hydroxylated (101) face of α-cristobalite SiO₂ with 4.9 OH nm⁻² present as single silanols, band of the symmetric Si-C stretch of CH3 bonded to Si (mixed with the symmetric Si-O stretch of O bonded to two Si; one mode per cell) at the reacting site before the step O-SiMe3* + HfCl4 → O-HfCl3* + SiMe3Cl (earlier: SiMe3(NMe2) binds at O-H and loses NMe2 as HNMe2), 1.6 nm² cell / r2SCAN+rVV10 (remark: not checked against measurements; less sure, as it couples to atoms that were held) / IR intensity per cell with the field normal to the surface 5.8 km/mol